We ran r2SCAN+rVV10 with PBEsol's Born charges and ε∞ on perovskite-phase CaTiO3 ((001) film at -1% biaxial strain, space group Pm, pseudocubic axes a ≤ b, single domain at 0 K and fixed strain) (remark: this method missed its lab check; functionals disagree on whether it's polar; seems to include a switch that may be irreversible; the cell is polar, so this may be a frozen ferroelectric's response; r2SCAN+rVV10 missed a lab check of how strain shifts anatase's soft mode; r2SCAN+rVV10 overestimates undoped CaTiO3's permittivity) and found that its electric-field-induced polarisation at 1 MV/cm along the softer of the two film-normal directions is 31.66 μC cm⁻² and its stored energy density at an out-of-plane field of 1 MV/cm in the softer direction is 4.07 J/cm³.
When the reaction Hf(NMe2)4 → Hf(NMe2)3* + NMe2* (Hf(NMe2)4 = tetrakis(dimethylamido)hafnium) on clean (0001) facet of Ru (lateral cell area 1.01 nm², under 10 Pa of gas) is calculated with transition-state theory on rev-vdW-DF2//r2SCAN+rVV10 (remark: this method missed its lab check on sticking probabilities; crowded by its periodic images; with estimated vibrations), the log10 of the surface reaction rate constant relative to the adsorbed state, k in s⁻¹, T = 250 °C is 7.1.
When SiO2 (P3121) (α-quartz structure, in compression along [10-10], other stresses relaxed) is calculated with DFT (r2SCAN) (remark: not checked against measurements), the theoretical compressive strength at the first true-stress peak is 26.4 GPa, the engineering compressive strain at the ideal compressive strength is 22 % and the ratio of theoretical strength to Young's modulus (σth/E) is 0.348.
We ran rev-vdW-DF2 on an ordered monolayer of the sulfonic acid C12H26O3S (R-SO3H → RSO3* + ½ H2, R = dodecyl) on bare (100) surface of TiN (surface density 4.48 molecules per nm², 2 in each cell) (remark: this kind of calculation missed its lab check; such changes were mostly too negative) and found that its work-function modification Δϕ due to the coating is 0.73 eV.